Calculated properties

compound	symmetry	case	theory	remark	result
gaseous RhOF2	-	name: difluorooxorhodium	ωB97M-V//ωB97X-D3(BJ)	-	spin multiplicity of the ground state 2
tantalum antimonide Ta$_{5}$Sb$_{4}$	#87	r2SCAN structure	LAK + Boltzmann transport with a constant relaxation time	the same calculation in r2SCAN missed its lab check on Hall coefficients for a constant mean free path; a component's sign depends on the scattering that is assumed	ordinary Hall coefficient R$_{0}$ at 295 K in a weak field parallel to a (negative for electron-like carriers) -0.794 ×10⁻¹⁰ m³/C; 295 K low-field ordinary Hall coefficient (B along c, electrons negative, holes positive) -16.3 ×10⁻¹⁰ m³/C; 295 K ordinary Hall coeff. (low field, avg. over directions, − for electrons, + for holes) -5.96 ×10⁻¹⁰ m³/C